Computed values

O on an outer site of S in free-standing monolayer TiS3 / rev-vdW-DF2 (remark: not checked against measurements) / E$_f$(q=0), references O$_2$ gas and α-S: -1.37 eV
5-layer stack of BN in Ab Ca Bc Ca Ab stacking, stacking sequence read from the bottom up, capital letters denote anions / r2SCAN+rVV10 (remark: not checked against measurements) / interlayer binding energy per interface: 21.53 meV/Å²
melt-quenched amorphous InGaZnO$_4$ (quench rate 3 K/ps), O atom (bonded to 1 Ga and 2 Zn; 1.76 Å from the defect) at interstitial H (charge -1; as a hydroxyl; nearest metals Zn at 2.2 Å, In at 2.6 Å, Ga at 2.6 Å, In at 2.7 Å and In at 2.8 Å) / LAK on r2SCAN geometries (remark: such values missed their lab check; a learned potential made the glass; metals trap two of the electrons, and in HSE06 such forms are almost never as stable as charge +1; includes a lasting rearrangement of the glass) / NQCC C_Q for ¹⁷O: 4.53 MHz
amorphous HfO$_2$ film surface with an areal OH density of 6.7/nm², tetrakis(dimethylamido)hafnium adsorbed on a full inhibitor layer of ethanol (bound by EtOH + OH* → C2H5O* + H2O; 5.9 per nm²), less one molecule per cell,, A = 1.19 nm², P = 10 Pa / transition-state theory on optB88-vdW//r2SCAN+rVV10 (remark: not checked against measurements; one patch of a glass that a learned potential made; with estimated vibrations) / log10(θ) at adsorption-desorption equilibrium for the intact molecule, 250 °C, reactions ignored: -5.5
low quartz (SiO$_2$), gallium on the silicon site, total magnetic moment 2 μB for q = +1 and 1 μB for q = 0, metastable configuration at q = 0 / HSE06 (remark: from an extrapolated curve; such values missed their lab check) / Franck–Condon energy E$_{FC}$ in final charge state +1, from the ground-state geometry of initial charge state 0: 0.94 eV / S$_{HR}$ in charge state +1, from the geometry of charge state 0: 22
Al$_3$Ta (I4/mmm, No. 139), D022 structure, in shear on (010) along [100], other stresses relaxed / r²SCAN / modulus of rigidity at low strain: 148 GPa
S substituting for Al at the Σ5 (210)[001] symmetric tilt grain boundary in CsCl-type RuAl, 2.51 solute atoms per nm² / r2SCAN + Landauer transport (remark: this method missed its lab check on pure metals' clean boundaries; may not be converged) / added area-specific resistance vs. the undoped boundary: 0.71 fΩ m² / RA: 2.52 fΩ m² / ⟨R⟩, average electron reflection probability: 77.1 % / specific Landauer conductance (per unit area): 0.3063 ×10¹⁵ S/m²
diamond cubic Si (Fd-3m), Fe on Si's site, charge -1, 1 unpaired electron / r2SCAN + T-matrix (remark: not checked against measurements; leaves out scattering by the defect's spin or reorientation; rough, as its electronic state depends on the k-points) / resonant frequency of phonon–defect scattering: 1.3 THz
a 6-atom Ir cluster on Co(0001), lowest heaped or upright form / RPBE / closest Ir···Ir contact within the cluster: 2.50 Å / d$_{min}$ to surface Co: 2.41 Å / Bader net charge on the supported cluster (positive = electron-deficient): -1.26 e / net Hirshfeld spin moment of the cluster: 4.2 μB / cluster adhesion energy referenced to the unrelaxed gas-phase cluster in its supported shape (positive means bound): 12.55 eV
otherwise pristine Si(001)-2×1 surface except for one C atom located just underneath the site, reaction SiH3* → SiH2* + H* (decomposition of an adsorbed fragment; the group's H moves to a surface Si atom that is three or more bonds from its site, and its Si atom bonds to a surface Si atom that is two bonds from its site) at the two atoms of one dimer (Si-SiH3 and Si-H), 2.36 nm² supercell / rev-vdW-DF2//r2SCAN+rVV10 (remark: not checked against measurements; a state with two lone dangling bonds may have a lower, spin-polarized form) / reaction energy ΔE: -0.90 eV
a free-standing (001) film of 6 cation layers cut from brookite (Pbca) TiO2, indexed on a 9.2 × 5.4 × 5.1 Å cell, at -2% biaxial strain, bare / r2SCAN+rVV10 (remark: not checked against measurements) / average net cation charge from Bader analysis in cation layer 1 from the surface, mean of both surfaces: 2.28 e / average net cation charge from Bader analysis in cation layer 2 from the surface, mean of both surfaces: 2.34 e / average net cation charge from Bader analysis in cation layer 3 from the surface, mean of both surfaces: 2.35 e
amorphous oxide with a metal composition of In:Ga:Zn = 5:1:6, O atom (bonded to 4 In; 2.82 Å from the defect) at an O vacancy (charge +2; the missing O was bonded to 2 In and 1 Zn; nearest metals Zn at 2.1 Å, In at 2.4 Å, In at 2.4 Å, Zn at 3.0 Å and In at 3.3 Å) / r²SCAN (remark: such values missed their lab check; a learned potential made the glass; includes a lasting rearrangement of the glass) / NQCC C_Q for ¹⁷O: 1.03 MHz / quadrupolar asymmetry parameter η$_Q$: 0.89
sulfur solute at the Σ7 CSL symmetric tilt boundary (321)[$\bar{1}$11] in fcc copper, solute coverage of one atom per 0.96 nm² / PBEsol (remark: only its sign in r2SCAN was checked against measurements) / free-surface minus interface segregation energy per solute atom (Rice-Wang, negative = embrittling), with the solute at its as-cleaved surface site: -1.35 eV
Al$_2$Ca$_3$Ge$_2$ (Immm, No. 71), r²SCAN geometry, a < b < c setting / LAK / ballistic conductance per unit area across the (001) plane: 0.0607 ×10¹⁵ S/m² / ballistic conductance per unit area across the (100) plane: 0.259 ×10¹⁵ S/m² / ballistic conductance per unit area across the (010) plane: 0.221 ×10¹⁵ S/m² / ballistic conductance per unit area across the (110) plane: 0.251 ×10¹⁵ S/m² / ballistic conductance per unit area across the (101) plane: 0.253 ×10¹⁵ S/m² / ballistic conductance per unit area across the (011) plane: 0.217 ×10¹⁵ S/m²
polar Pca2₁ ZrO$_2$ with anion-site N at 3.12% and charge-compensating O vacancies at 1.56% of the O sites, single-domain (001)-oriented film, -2% biaxial strain, Zr$_{32}$O$_{61}$N$_2$ supercell, axis 1 along the long axis, axis 3 along the polarization referenced to fluorite / r2SCAN+rVV10 (remark: functionals disagree widely) / clamped-ion contribution to the piezoelectric constant e33: 0.67 C/m2 / e33 − e33^(0), with e33^(0) the clamped-ion term: -1.28 C/m2
gas-phase reaction MoO2Br2 + Si(OH)(OSiH3)3 → MoO(OSi(OSiH3)3)(OH)Br2, second reactant: a molecular model of a lone silanol; surface modeled: silica / r2SCAN-D4//ωB97X-D3(BJ) (remark: not checked against measurements) / ΔH of reaction at 298 K: -32.4 kJ mol⁻¹
an isolated pair of neutral P and Cd atoms, lowest electronic state found / scalar-relativistic r2SCAN / highest occupied molecular orbital energy at a separation of 0.6 Å: -2.11 eV / highest occupied molecular orbital energy at a separation of 0.7 Å: -4.88 eV / highest occupied molecular orbital energy at a separation of 0.8 Å: -6.96 eV / highest occupied molecular orbital energy at a separation of 0.9 Å: -6.36 eV / highest occupied molecular orbital energy at a separation of 1 Å: -6.30 eV / highest occupied molecular orbital energy at a separation of 1.1 Å: -6.02 eV
an isolated pair of neutral Rb and Hg atoms, lowest electronic state found, relative to the separate atoms / scalar-relativistic PBE0 (remark: not checked against measurements) / pair interaction energy at an interatomic distance of 1.4 Å: 50.83 eV / pair interaction energy at an interatomic distance of 1.5 Å: 35.28 eV / pair interaction energy at an interatomic distance of 1.6 Å: 24.85 eV / pair interaction energy at an interatomic distance of 1.8 Å: 12.89 eV / pair interaction energy at an interatomic distance of 2 Å: 7.065 eV / pair interaction energy at an interatomic distance of 2.2 Å: 4.046 eV
Au (Fm$\bar{3}$m, No. 225), free-standing 1.31 nm diameter [111] nanowire, 55 atoms/cell / r²SCAN / proportion of bulk bonds up to 3.5 Å long missing from the unrelaxed as-cut structure: 22 % / fraction of undercoordinated atoms in the ideal bulk-cut structure: 65 %
Mo(110) with one top-layer Mo atom replaced by Ru / rev-vdW-DF2 (remark: this method missed its lab check on pure metals) / substitution energy of Ru for Mo relative to bulk Ru and bulk Mo: 0.02 eV / E$_{seg}$ (vs. equivalent site 4.4 Å deep, negative when this site is preferred): -0.60 eV
β-Si3N4(0001) with 6.0 NH2 and 6.0 NH per nm², Si atom (in C5H13O2Si; bonded to 2 O and C, and to N of the surface) of the adsorbed product of the step N-H* + Si(nPr)(OMe)3 → N-Si(nPr)(OMe)2* + MeOH, coverage 0.67 per nm² / r2SCAN ΔSCF on r2SCAN+rVV10 geometries (remark: its lab check passed, but had no case like this; the product may have lower forms) / E$_B$(Si 2p3/2) (adsorbate-free surface E$_{vac}$ = 0, calibrated to one experimental line): 105.59 eV / ΔBE(Si 2p3/2) vs. the substrate peak: 0.92 eV / Si 2p3/2 initial-state shift vs. the substrate line: 0.32 eV / final-state term of ΔE$_B$(Si 2p3/2) relative to the substrate peak: 0.60 eV
cubic Sc$_2$O$_3$, chlorine on the oxygen site / r2SCAN with HSE06 band edges (remark: this method missed its lab check) / highest stable charge q: 1 e / lowest thermodynamically stable charge state: -1 e
AlN(10-10), with one NH2 on each top Al and one H on each top N, band of the Al-N stretch of NH2 bonded to Al (mixed with the motion of the slab's own bonds; the lower in wavenumber of 2 such; 2 modes per cell) at the reacting site before the step N-H* + Hf(NMe2)4 → N-Hf(NMe2)3* + HNMe2, 0.9 nm² cell / r2SCAN+rVV10 / lowest harmonic frequency in the band: 711 cm-1 / ν̃_harm of the band's highest-wavenumber component: 715 cm-1
gaseous YCp3⁺, doublet, cation of: tris(cyclopentadienyl)yttrium / ωB97X-D3(BJ) / ZPE: 6.899 eV